DFT results

Within OFR2, monoclinic NbZr$_2$Se$_3$Te$_2$S (space group Cm) is found to have a density of states within about 0.2 eV of the Fermi level of 0.424 states/eV per atom.

Within WC, tetragonal Fe$_6$Co$_2$MnNi (space group P4mm) is found to have a density of states within about 0.2 eV of the Fermi level of 1.033 states/eV per atom, a spin polarisation near the Fermi level of -19.67 % and a largest spin moment on one atom of 2.714 μB.

Within GGA-PBEsol, Co2Au3In2Bi (space group Pmm2) (at 12 GPa) is found to have a density of states within about 0.2 eV of the Fermi level of 0.694 states/eV per atom, a spin polarisation near the Fermi level of -39.13 % and a largest spin moment on one atom of 0.790 μB.

Within LDA, rhombohedral Sc$_4$CoAu$_2$Ga (space group R$\bar{3}$m) is found to have a density of states within about 0.2 eV of the Fermi level of 0.682 states/eV per atom.

orthorhombic Ni$_3$Cd (space group Pmm2) (cell parameters taken from Ni$_3$Ag) was studied in LDA, where its density of states within about 0.2 eV of the Fermi level equals 1.363 states/eV per atom, its mean Fermi velocity equals 1.875 10⁵ m/s, its spin polarisation near the Fermi level equals -29.74 % and its largest spin moment on one atom equals 0.208 μB.

Within r²SCAN, monoclinic MnFe$_6$ (space group C2/m) (uniaxially strained by +2% along [010]) (remark: not the ground state; doubtful: it relaxed to a cell whose proportions differ from the given one's by over 8%) is found to have a density of states within about 0.2 eV of the Fermi level of 0.805 states/eV per atom, a spin polarisation near the Fermi level of -65.50 %, a largest spin moment on one atom of 3.530 μB, an energy relative to the unstrained cell of 3.105 meV/atom and a uniaxial stress, positive in tension of 3.442 GPa.

monoclinic Sc$_5$SiSeS$_3$ (space group Cm) (biaxial ε$_∥$ = -2.4%, (010) plane) was studied in r²SCAN, where its density of states within about 0.2 eV of the Fermi level equals 0.402 states/eV per atom and its mean in-plane stress, positive in tension equals -6.558 GPa.

Ce2Ir3PdSi4 (space group P-4m2) (at 10 GPa) was studied in r²SCAN (remark: doubtful: the average over energy may be far from the value at the Fermi level itself, and can even change the other way), where its density of states within about 0.2 eV of the Fermi level equals 0.781 states/eV per atom.

Hf2CS MAX phase (space group P63/mmc) (-1% biaxial strain in the (0001) plane) was studied in GGA-PBEsol, where its density of states within about 0.2 eV of the Fermi level equals 0.169 states/eV per atom, its energy relative to the unstrained cell equals 3.546 meV/atom and its mean in-plane stress, positive in tension equals -3.695 GPa.

ScZr2In3 (space group Cmmm) was studied in r2SCAN-L, where its density of states within about 0.2 eV of the Fermi level equals 0.784 states/eV per atom.

Within OFR2, La2Pt2Pd4B (space group I4/mmm) (+1% biaxial strain in the (001) plane) is found to have a density of states within about 0.2 eV of the Fermi level of 0.467 states/eV per atom.

hexagonal Hf$_3$Ti$_3$CoSeS (space group P$\bar{6}$) was studied in HISS+SOC, where its density of states within about 0.2 eV of the Fermi level equals 0.366 states/eV per atom.

Zr$_2$InN MAX phase (uniaxially strained by +1% along [0001]) was studied in WC, where its density of states within about 0.2 eV of the Fermi level equals 0.412 states/eV per atom.

tetragonal Co$_5$Pd (space group P4/mmm) was studied in GGA-PBEsol, where its density of states within about 0.2 eV of the Fermi level equals 1.128 states/eV per atom, its spin polarisation near the Fermi level equals -72.88 % and its largest spin moment on one atom equals 1.699 μB.

Within LAK, cubic BaPbO$_3$ (space group Pm$\bar{3}$m) is found to have a density of states within about 0.2 eV of the Fermi level of 0.442 states/eV per atom.

Within SCAN, Zr2Sn (space group P4/nmm) is found to have a density of states within about 0.2 eV of the Fermi level of 0.744 states/eV per atom.

orthorhombic BaCu$_2$O$_3$ (space group Cmmm) was studied in BLYP, where its density of states within about 0.2 eV of the Fermi level equals 0.294 states/eV per atom.

rhombohedral AgSn$_2$Sb (space group R$\bar{3}$m) (biaxial ε$_∥$ = -0.5%, (0001) plane) was studied in r²SCAN, where its density of states within about 0.2 eV of the Fermi level equals 0.389 states/eV per atom, its mean Fermi velocity equals 10.18 10⁵ m/s, its energy relative to the unstrained cell equals 0.214 meV/atom and its mean in-plane stress, positive in tension equals -0.231 GPa.

hexagonal CaIn$_2$ (space group P6$_3$/mmc) (biaxial ε$_∥$ = +3%, (11$\bar{2}$0) plane) was studied in r²SCAN, where its density of states within about 0.2 eV of the Fermi level equals 0.139 states/eV per atom, its energy relative to the unstrained cell equals 12.10 meV/atom and its mean in-plane stress, positive in tension equals 2.291 GPa.

Within LDA, rhombohedral Mg$_4$Rh$_2$CoAu (space group R$\bar{3}$m) is found to have a density of states within about 0.2 eV of the Fermi level of 0.812 states/eV per atom, a spin polarisation near the Fermi level of -67.75 % and a largest spin moment on one atom of 0.633 μB.

orthorhombic Mn$_4$OsGe (space group Cmmm) was studied in GGA-PBEsol (remark: doubtful), where its density of states within about 0.2 eV of the Fermi level equals 1.141 states/eV per atom, its spin polarisation near the Fermi level equals -1.53 % and its largest spin moment on one atom equals 1.883 μB.

Within GGA-PBEsol, tetragonal Fe$_4$CoTl$_5$ (space group P4/mmm) is found to have a density of states within about 0.2 eV of the Fermi level of 1.110 states/eV per atom, a spin polarisation near the Fermi level of -68.65 %, a largest spin moment on one atom of 2.438 μB, a magnetocrystalline anisotropy per volume (positive for an easy axis) of -0.477 MJ/m³ and an orbital moment of the most magnetic element of 0.127 μB.

rhombohedral CoCuAl$_5$ (space group R3m) was studied in GGA-PBEsol, where its density of states within about 0.2 eV of the Fermi level equals 0.431 states/eV per atom, its spin polarisation near the Fermi level equals -13.48 % and its largest spin moment on one atom equals 0.519 μB.

trigonal Fe$_2$In$_3$ (space group P$\bar{3}$m1) ((0001) in-plane biaxial strain of +2%, no out-of-plane cell relaxation) was studied in GGA-PBEsol, where its density of states within about 0.2 eV of the Fermi level equals 0.472 states/eV per atom, its spin polarisation near the Fermi level equals -43.12 %, its largest spin moment on one atom equals 2.341 μB, its energy relative to the unstrained cell equals 9.189 meV/atom and its mean in-plane stress, positive in tension equals 4.198 GPa.